Simulation summary

We ran SCAN on Zr₂WTiSi₄ (No. 6) and found that its calculated band gap is 0.00 eV.
When BSe (No. 186) is calculated with RPA@r2SCAN, the ΔE (vs. R3̄m phase) is 964.5 meV atom⁻¹.
When Hf₄Ge₃C (No. 221) is calculated with DFT-r2SCAN, the heat of formation is -0.49 eV/atom.
We ran DFT-HSE06 on VRuCu₂ (No. 123) and found that its bulk modulus B is 207 GPa.